With DFT (PBE), we obtain for the (110) face of Ti2GaAl (Pmmm, no. 47) (9.3 Å thick film) an electronic DOS in a window of about ±0.2 eV centered on the Fermi energy of 1.126 states/eV per atom.
Calculations on Ta4Co2N (Fd-3m, no. 227) with r2SCAN meta-GGA yield an electronic DOS in a window of about ±0.4 eV centered on the Fermi energy of 0.612 states/eV per atom, a spin polarisation of the electronic states near the Fermi level of -28.77 % and a largest atomic spin magnetic moment of 1.336 μ_B.
With r2SCAN meta-GGA, we obtain for the (111) face of TiGa3 (Pm-3m, no. 221) (11.4 Å thick film) an average distance from each atom to its closest neighbor of 2.703 Å, a distance between the top and bottom atomic planes of the slab of 9.602 Å and a separation of the closest pair of atoms of 2.641 Å.
With MACE-MPA-0 (machine-learned potential), we obtain for WMo2C3 (P-6m2, no. 187) a ΔE_f of -0.11 eV per atom.